Simulation summary

## K2AgIrCl6 (space group P-3m1)
HSE06 results
ΔHf: -1.25 eV per atom

## SrBi2S6 (space group P-31m)
r2SCAN results
volumetric mass density: 4.571 g/cm³
avg. NN distance rNN: 2.668 Å
a: 6.677 Å
lattice parameter c: 6.567 Å
mean bond length between the S site and its 2 nearest neighbours: 2.622 Å

## TaNbAu2 (space group P4/mmm), on the lattice of TaNbPd2
r2SCAN results
ab-plane electron-phonon resistivity at room temperature: 10.55 μΩ-cm
300 K lattice-scattering resistivity along c: 16.47 μΩ-cm
λ: 0.502
mean free path of electrons at room temperature: 7.470 nm

## Cs2Ga2BrCl5 (space group P1), +2% biaxial strain in the (001) plane, other dimensions held
PBEsol results
avg. NN distance rNN: 2.520 Å
shortest bond length from Cs to its first coordination sphere: 3.528 Å
longest Cs–neighbour distance in the first coordination sphere: 3.984 Å